Ta3W4Mo (space group R3), neutral Mo vacancy, 32-atom cell | GGA-PBEsol | DOS near EF (about ±0.4 eV) 0.785 states/eV per atom
monoclinic Fe3PtNi8 (space group P2/m), neutral V_Ni center (site 1 of 5), 24-atom supercell | GGA-PBEsol | DOS near EF (about ±0.4 eV) 0.860 states/eV per atom | spin polarisation near the Fermi level -53.14 % | net spin magnetic moment per cell 27.8 μB | highest spin moment of any atom 2.989 μB
tetragonal SrMgRh2Ge2 (space group P4mm), neutral V_Rh center, 24-atom supercell | r2SCAN meta-GGA | DOS near EF (about ±0.4 eV) 0.408 states/eV per atom
orthorhombic AuCu2Zn (space group Pmmm), Ag_Cu center, 1-in-16 replacement | HSEsol | DOS near EF (about ±0.4 eV) 0.232 states/eV per atom
Ba3SrPt4In8 (space group Cm) | GGA-PBEsol | DOS near EF (about ±0.4 eV) 0.442 states/eV per atom | ΔH_mix relative to BaPtIn2 (Cmcm) and SrPtIn2 (Cmcm) 3.547 meV/atom
tetragonal TiGaAl (space group I4_1/amd), neutral Ti_Al center, 24-atom supercell | r2SCAN+D3(BJ) | DOS near EF (about ±0.4 eV) 0.500 states/eV per atom
rhombohedral Ca2RhZn3 (space group R-3m) | DFT-LDA | DOS near EF (about ±0.4 eV) 0.600 states/eV per atom
rhombohedral Nb3WPt2Al6 (space group R3m) | BLYP | DOS near EF (about ±0.4 eV) 0.415 states/eV per atom
tetragonal Ba2AgZn7 (space group P-4m2) | vdW-DF2 | DOS near EF (about ±0.4 eV) 0.626 states/eV per atom
tetragonal AgCu3 (space group P4/mmm), Zn_Ag center, 25% Zn doping | DFT-LDA | DOS near EF (about ±0.4 eV) 0.284 states/eV per atom
Ta3RuSe8 (space group Cm) | DFT-LDA | DOS near EF (about ±0.4 eV) 0.457 states/eV per atom
tetragonal Y3Au2Al (space group P4/mmm) | TM | DOS near EF (about ±0.4 eV) 0.638 states/eV per atom